We ran HSE06 with spin-orbit coupling on Ga3AsTe2Se (space group Cm) and found that its linear coefficient of the conduction edge's spin splitting in HSE06 is 0.849 eV Å, its overall share of the conduction edge's spins on one axis in HSE06 is 54 %, its excess of the least direct gap over the band gap with spin-orbit coupling in HSE06 is 0.00 eV, its overall share of the valence edge's spins on one axis in HSE06 is 91 %, its valley splitting of the valence edge in HSE06 is 0.000 meV and its share of Rashba's pattern in the conduction edge's spins in HSE06 is 100 %.